Crystal  Symmetry  Case  Theory  Remark  Result
ordered CoGe0.4Si0.6(100) surface  C2/m, No. 12  17.9 Å film  DFT-r2SCAN  -  density of states within about 0.2 eV of the Fermi level 0.446 states/eV per atom; spin polarisation near the Fermi level -3.00 %; largest spin moment on one atom 0.917 μB
CuLiNbZr(010) surface  Pmm2, No. 25  15.2 Å film  DFT (LDA)  doubtful: it includes the strain energy of another functional's geometry  surface energy 1.7 J/m2
gold  I4/mmm, No. 139  substitutional manganese impurity, under +1.6% of biaxial strain in the (001) plane, 1 in 27  PET-OMat-S (machine-learned potential)  -  substitution energy -0.5 eV
Ge2Si  Pmn2_1, No. 31  -  DFT-PBE  -  lattice constant a 4.005 Å; lattice constant b 12.03 Å; lattice constant c 5.648 Å; density 4.232 g/cm³; mean distance to the nearest neighbour 2.438 Å; shortest distance between two atoms other than H 2.426 Å